DFT results

Formula & Space group & Method & Calculated band gap with spin-orbit coupling [eV] & observed \\
\hline
Ag₂HgSnSe₂S₂ & Fmm2 & r2SCAN+rVV10 & 0.00 & - \\
RhSn₂ & Cmce & r2SCAN & 0.00 & RhSn2 (C16, I4/mcm): band gap = 0 eV (a metal, no gap) \\